Computed values

Measurements on Li3N (P6/mmm) find a = 3.66, c = 3.89 Å (P6/mmm). When alpha-Li3N is calculated with BEEF-vdW, the a-axis length is 3.650 Å and the c-axis lattice parameter is 3.882 Å.